Task: estimate the HSE06-D3//r2SCAN+rVV10 result for MoF6 adsorbed on bare β-Ga2O3(010) (coverage 0.73 per nm², intact) (remark: not checked against measurements; partly dissociated, with a bond stretched by over 18%; the surface is metastable, as it has a lower form; at best metastable, as a reacted form is lower in r2SCAN+rVV10; a bond of the surface opens).
Answer: E_ads (negative for stable adsorption) -2.97 eV

Q: What does ωB97M-V//r2SCAN+rVV10 give for SiH3(NMe2) adsorbed on bare wurtzite ZnO(10-10) (coverage 0.75 per nm², intact) (remark: not checked against measurements; at best metastable, as a reacted form is lower in r2SCAN+rVV10)?
A: The E_ads (negative for stable adsorption) is -1.53 eV.

Q: What does r2SCAN+rVV10 give for AlMe3 adsorbed on the bare (100) surface of ZrN (adsorbed without dissociation, 0.73/nm²) (remark: this method missed its lab check; counts from the monomer, though the vapour can be largely dimers)?
A: The E_ads (negative for stable adsorption) is -2.61 eV.

Q: What does r2SCAN+rVV10//rev-vdW-DF2 give for acetylacetone (Hacac) adsorbed on the Ru(0001) surface (Hacac: acetylacetone (enol)) (remark: the same calculation in rev-vdW-DF2 missed its lab check)?
A: The adsorption energy (negative values indicate binding) is -2.17 eV and the formation energy relative to CH4(g), H2O(g) and H2(g) is 3.85 eV.

Q: What does HSE06-D3//r2SCAN+rVV10 give for H2 on α-cristobalite SiO2(101) with 2.4 trimethylsiloxy and 2.4 OH groups per nm² (adsorbed without dissociation, 0.61/nm²) (remark: not checked against measurements; one of several forms of this termination)?
A: The E_ads (negative for stable adsorption) is -0.12 eV.

Task: estimate the RPA@PBEsol//r2SCAN+rVV10 result for SiMe3(OMe) adsorbed on Mo(110), with half a layer of O in threefold hollows (2×1) (adsorbed without dissociation, 0.89/nm²) (remark: not checked against measurements; at best metastable, as a reacted form is lower in r2SCAN+rVV10).
Answer: E_ads (negative for stable adsorption) -0.67 eV

Q: What does rev-vdW-DF2//r2SCAN+rVV10 give for TiCl4 adsorbed on the fluorinated m-ZrO2(-111) surface with a surface F density of 18.0 nm⁻² (adsorbed without dissociation, 0.75/nm²) (remark: not checked against measurements; partly dissociated, with a bond stretched by over 18%; the surface is metastable, as it has a lower form; a bond of the surface opens)?
A: The E_ads (negative for stable adsorption) is -0.66 eV.

Q: What does rev-vdW-DF2//r2SCAN+rVV10 give for adsorbed O3 on the hydroxylated (001) surface of monoclinic HfO2, with 7.6 bridging OH groups per nm² (adsorbed without dissociation, 0.95/nm²) (remark: not checked against measurements)?
A: The E_ads (negative for stable adsorption) is -0.59 eV.